## HfO2 (Pca21), Ti on Hf's site next to interstitial H, charge 0, C1 symmetry, local vibrational mode: the 2nd highest of 3, a bend or wag of H across its bond to O
RPBE at r2SCAN's lattice results
harmonic vibrational wavenumber: 858 1/cm